At the r2SCAN0 level, the V_Ti^{×} defect (site 2 of 2) in TiSnS4 (P3m1, no. 156) (36 atoms per supercell) shows a theoretical widest DOS gap near the Fermi level E_F of 2.259 eV and a theoretical E_gap (HOMO-LUMO) of 2.259 eV.

According to DFT (r2SCAN), O substituting for C in Sn2Si7C (R3m) (1 in 4) has an electronic density of states near the Fermi level (within about 0.4 eV) of 0.101 states/eV per atom.